According to r2SCAN+U (U by linear response), CaMn2O4 marokite (element: Mn) has a band gap calculated with r2SCAN+U using its own U and without V of 2.71 eV.